Computed values

According to DFT-r2SCAN, a Ga atom (bonded to 4 O; 2.70 Å from the defect) at interstitial H (charge +1; as a hydroxyl; nearest metals In at 2.4 Å, In at 2.6 Å, Ga at 2.7 Å, In at 3.1 Å and In at 3.3 Å) in a-InGaZnO (In:Ga:Zn = 2:2:1) (remark: not checked against measurements; a learned potential made the glass; includes a lasting rearrangement of the glass; without the cell's charged background, about 0.2 eV higher per unit of positive charge; with the core hole its sign may differ) has a Ga 1s BE shift (initial state only) vs. mean Ga BE of the defect-free film of 0.00 eV and an initial-state gallium 1s core-electron binding energy minus that of the same atom without the defect of 0.12 eV.

At the DFT-r2SCAN level, interstitial hydrogen in low-density amorphous InGaZnO4 (5.24 g/cm³) (charge 0, with H bonded to Zn at 1.77 Å, In at 2.38 Å, and 2.29 Å from the nearest O) (remark: a learned potential made the glass) shows a Bader net charge on hydrogen of -0.18 e.